Calculations on a SrIrAs₂(001) slab (Cmcm) with r2SCAN yield a work function of 3.7 eV. Calculations on the (110) surface of Ba2Al3Si (Pmm2) with r2SCAN yield a work function of 3.0 eV. Calculations on a RbCd₄Bi₃(001) slab (P4/mmm) with r2SCAN yield a work function of 2.0 eV. With r2SCAN, we obtain for an A15 V₃Sb(210) slab a work function of 4.2 eV. Calculations on a Pd₅BiSe₂(001) slab (I4/mmm) with r2SCAN yield a work function of 4.9 eV. With r2SCAN, we obtain for a L12 TaRh₃(110) slab a work function of 4.3 eV. With r2SCAN, we obtain for a NiRhB(112) slab (Pnma) (no spin) a work function of 5.0 eV. Calculations on the (100) surface of Zr5Ge4 (P41212) with r2SCAN yield a work function of 4.0 eV. Calculations on a Sc₂Al(213̄0) slab (P6₃/mmc) with r2SCAN yield a work function of 3.7 eV. Calculations on a ThAl₂(211) slab (Fd3̄m) with r2SCAN yield a work function of 3.6 eV. Calculations on a La₃Mg₄Si₄(100) slab (Immm) with r2SCAN yield a work function of 3.4 eV. Calculations on the (101) surface of Mn2GaGe (P21) with r2SCAN yield a work function of 4.6 eV.